Calculations on a bilayer of α-In2Se3-type In2S3 (fourfold side up) on α-In2Se3-type In2S3 (fourfold side down) in AbBcA AcBbA stacking (at -2% biaxial strain, sites lettered from the bottom, anions in capitals) with optB86b-vdW (remark: not checked against measurements; a layer's own planes slip at some shifts, so it may keep its form only by symmetry) yield an energy relative to AbBcA BaCcB stacking of 89.82 meV per unit cell and an interlayer spacing between the facing atomic planes of 3.647 Å.